Computed values

r2SCAN+rVV10 predicts that the reaction H2 → H* + H* (dissociative adsorption) on clean (110) surface of Cu (A = 1.08 nm² per surface cell) has a TS bond length of the H–H bond that is cleaved of 1.34 angstrom and a lower bound on ν_imag at the transition state of 1124 cm^-1.

r2SCAN+rVV10 predicts that the reaction H* + H* → H2(g) (recombinative desorption) at two bonded surface atoms (Ga-H and As-H) on otherwise clean GaAs(110), strained by −3.0% in its plane (1.27 nm² cell) has a d(H–H) at the TS (bond formed) of 1.19 angstrom, a R(Ga-H) in the transition-state geometry, bond broken of 1.67 angstrom, a R(As-H) in the transition-state geometry, bond broken of 1.81 angstrom and a lower bound on ν_imag at the transition state of 1099 cm^-1.

r2SCAN+rVV10 predicts that the reaction Si-H* + SiH3Me → Si-SiH2Me* + H2 (ligand exchange on a hydrogen-ended surface) on H-saturated Si(100)-2×1 (two H per dimer, one on each Si) (in-plane supercell area of 1.18 nm²) has a H–H separation in the transition state (bond formed in the reaction) of 1.14 angstrom, a Si–Si separation in the transition state (bond formed in the reaction) of 2.65 angstrom, an interatomic Si-H distance at the TS for the shorter of two bonds that break of 1.70 angstrom, a transition-state Si-H bond length, longer of the two bonds broken of 1.87 angstrom and a lower bound on the magnitude of the TS imaginary frequency of 1329 cm^-1.